HSE06 gives host-network oxygen near the interface of a-InGaZnO4 covered by a-HfO2 (4.1 Å into the amorphous InGaZnO4 from interface 2, total charge +1, reaction: O-H → H on another O, sought towards the channel's middle) (remark: one path at one site in one model; the end is hardly a minimum; the products have a lower arrangement; not checked against measurements) an activation energy of the reverse reaction of 0.00 eV and an energy difference between final and initial states, E_f − Ei of 0.68 eV. r2SCAN-D4//ωB97X-D3(BJ) predicts that Mn(OAc)(g) dissociating to Mn(g) and OAc(g) (remark: not checked against measurements) has a ΔE_diss(0 K) of 3.92 eV.